compound, symmetry, functional, formation enthalpy [eV per atom]
GaRh3Y3, Cmcm, r2SCAN meta-GGA, -0.89
Hf4PtZn3, Pmm2, r2SCAN meta-GGA, -0.44
Rh5Ru, Cmmm, r2SCAN meta-GGA, 0.01
C14H16N2O6Zn, P21/c, r²SCAN+rVV10, -0.43